Computed values

vapor-phase conversion of TiCl₄ and CH₃ into TiCl₃ and CH₃Cl by an abstraction mechanism
functional: ωB97X-D3(BJ)
internuclear separation of the reacting Ti–Cl bond in the first reactant: 2.16 Å
Mayer bond order (MBO) of the reactive Ti–Cl bond in the first reactant: 1.20
Hirshfeld partial charge on the Ti atom of the first reactant: 0.42 e

gaseous TiCl3(OCH2CF3)
functional: PBE0-D3(BJ)
R(Ti-Cl), central atom-ligand: 2.176 Å
R(Ti-O), central atom-ligand: 1.738 Å
IAO atomic charge at the Ti center: 1.27 e
net Bader charge on the Ti center: 2.15 e

post-reaction complex of the abstraction TiCl₄ + CH₃ → TiCl₃ + CH₃Cl in the gas phase, doublet state
functional: ωB97X-D3(BJ)
Ti–Cl separation for the bond that undergoes scission in the reaction: 2.45 Å
Ti-Cl Mayer bond order (bond broken by the reaction): 0.46
C–Cl distance (bond formed in the reaction): 1.79 Å
C-Cl Mayer bond order (bond formed by the reaction): 0.89

gaseous TiCl2(OMe)2, name: dichlorodimethoxotitanium
functional: ωB97X-D3(BJ)
Ti–Cl distance (center to ligand): 2.212 Å
center-to-ligand d_min(Ti–O): 1.738 Å
longest Ti(center)–O(ligand) distance: 1.751 Å
angle Cl-Ti-Cl: 111 °
narrowest Cl–Ti–O angle: 108 °
largest Cl–Ti–O bond angle: 111 °